First-principles data

- orthorhombic YNiWO₆ (space group Pna2₁), element: Ni: PBEsol+U+V (U and V by linear response) maximum local magnetic moment (PBEsol+U+V) 1.32 Bohr magnetons
- MnSiAs2O6 (space group P-1), element: Mn: PBEsol+U+V (U and V by linear response) maximum local magnetic moment (PBEsol+U+V) 4.09 Bohr magnetons
- rhombohedral MnFeMoSb₂(PO₄)₆ (space group R3), element: Mo: PBEsol+U+V (U and V by linear response) maximum local magnetic moment (PBEsol+U+V) 4.38 Bohr magnetons
- tetragonal LiCa₆Co(SeO₃)₈ (space group I-4), element: Co: PBEsol+U+V (U and V by linear response) maximum local magnetic moment (PBEsol+U+V) 2.80 Bohr magnetons
- LiMn11Ge11O32(CO4) (space group P1), element: Mn: PBEsol+U+V (U and V by linear response) maximum local magnetic moment (PBEsol+U+V) 4.22 Bohr magnetons
- Ac2AlVO6 (space group I4/mmm), element: V: PBEsol+U+V (U and V by linear response) maximum local magnetic moment (PBEsol+U+V) 1.51 Bohr magnetons
- KFeSi3O8 (space group P-1), element: Fe: PBEsol+U+V (U and V by linear response) maximum local magnetic moment (PBEsol+U+V) 3.74 Bohr magnetons
- cubic cobalt(II) aluminate (space group Fd-3m), element: Co: PBEsol+U+V (U and V by linear response) maximum local magnetic moment (PBEsol+U+V) 2.50 Bohr magnetons